Computed values

HISS predicts that Cl on O's site in amorphous In-Ga-Zn oxide (In:Ga:Zn = 2:2:1) (Fermi level at the conduction band minimum, against ½Cl2 and ½O2) (remark: a learned potential made the glass; not checked against measurements; some of its traps are shallow in r2SCAN, and may ionise in a larger cell) has a std. dev. of formation energy over sites, q = -1 of 0.67 eV.